C14H17NO (space group P-1) was studied in r2SCAN+rVV10, where its energy spacing of the two uppermost valence bands equals 0.06 eV.
Within r2SCAN, Al2CO (space group Pna21) is found to have a mean atoms-in-molecules (AIM) charge on Al of 2.43 e, a mean atoms-in-molecules (AIM) charge on C of -3.05 e and a mean atoms-in-molecules (AIM) charge on O of -1.82 e.
Zr4N (space group Cmce) was studied in r2SCAN, where its mean atoms-in-molecules (AIM) charge on Zr equals 0.49 e and its mean atoms-in-molecules (AIM) charge on N equals -1.98 e.
Within r2SCAN, AlCu4Y (space group Cmmm) is found to have a modulus of rigidity of 55.4 GPa, an E of 144 GPa, a transverse contraction ratio of 0.30, a mass density of 6.80 g/cm^3, a bulk modulus of 118 GPa and a universal anisotropy index A^U of 0.06.
RhPO4 (space group Imma) was studied in r2SCAN, where its n(Rh 4d) per atom summed over filled states equals 7.3, its normalized first moment of the occupied Rh 4d projected density of states about the VBM equals -2.41 eV, its n(P 3p) per atom summed over filled states equals 1.1, its normalized first moment of the occupied P 3p projected density of states about the VBM equals -6.68 eV, its n(O 2p) per atom summed over filled states equals 4.9 and its normalized first moment of the occupied O 2p projected density of states about the VBM equals -4.76 eV.
Within r2SCAN, CuCoZr6 (space group I4/mmm) is found to have a mean Co spin moment together with the spin it induces in its surroundings of 1.07 μB.
Within r2SCAN, Zn4AgPt3Ba2 (space group P-4m2) is found to have an Im ε_inter at ħω = 0.5 eV of 61, an Im ε_inter at ħω = 0.75 eV of 41, an Im ε_inter at ħω = 1 eV of 34, an Im ε_inter at ħω = 1.25 eV of 30, an Im ε_inter at ħω = 1.5 eV of 25 and an Im ε_inter at ħω = 2 eV of 13.
Within r2SCAN, Ir4HfSc3 (space group I4/mmm) is found to have an average volume of scandium atoms by Bader partitioning of 9.5 Å3, an average volume of hafnium atoms by Bader partitioning of 12.2 Å3 and an average volume of iridium atoms by Bader partitioning of 23.5 Å3.